Calculated properties

Crystal & System & Functional & IP [eV] \\
\hline
zirconium platinum selenide (ZrPtSe4) & sheet & MS2 & 5.16 \\
tin platinum selenide (SnPtSe4) & sheet, +2% biaxial strain in its plane & DFT (r2SCAN) & 5.93 \\